Formula & System & Functional & Remark & Result \\
\hline
clean Mo(110) surface & reaction MoF6 → MoF4* + F* + F* at a full inhibitor layer of butanethiol (bound by BuSH → C4H9S* + ½ H2; 5.9 per nm²), less one molecule per cell,, in-plane cell area 1.54 nm², pressure of the gas 10 Pa & transition-state theory on optB88-vdW//r²SCAN+rVV10 & not checked against measurements; from a constrained structure, not a true saddle; the inhibitors move aside, over an unknown barrier; with estimated vibrations & log10 of the rate constant of the reverse reaction in s⁻¹ at 400 °C 6.1; log10 of the reactive uptake coefficient at 400 °C 0.0 \\
clean Cu(100) surface & reaction HfCl4 → HfCl3* + Cl* at a full inhibitor layer of (dimethylamino)trimethylsilane (bound by SiMe3(NMe2) → SiC5H14N* + ½ H2; 2.0 per nm²), in-plane cell area 1.01 nm², pressure of the gas 10 Pa & transition-state theory on optB88-vdW//r²SCAN+rVV10 & not checked against measurements; from a constrained structure, not a true saddle; the inhibitors move aside, over an unknown barrier; the top may be a constrained point on the way into the layer; with estimated vibrations & log10 of the rate constant of the reverse reaction in s⁻¹ at 250 °C 2.9; lg(r$_{f}$ / s⁻¹) per site, reverse reaction excluded, T = 250 °C -1.7 \\